DFT results

r²SCAN predicts that tetragonal Lu3Co2Zn (space group P4/mmm) has a D(E) averaged from about 0.2 eV below to about 0.2 eV above EF of 0.552 states/eV per atom, a DOS spin polarization near EF of 14.88 %, a shear modulus (VRH average) of 50.65 GPa, a VRH-averaged elastic modulus E of 125.9 GPa, a second-order elastic constant C11 of 154.7 GPa and a second-order elastic constant C12 of 43.43 GPa.
PBEsol predicts that NbRh (space group P4/mmm) has a D(E) averaged from about 0.2 eV below to about 0.2 eV above EF of 0.813 states/eV per atom, a mean magnitude of the group velocity on the Fermi surface of 6.169 10⁵ m/s, a shear modulus (VRH average) of 90.52 GPa, a VRH-averaged elastic modulus E of 241.6 GPa, a second-order elastic constant C11 of 394.5 GPa and a second-order elastic constant C12 of 133.9 GPa.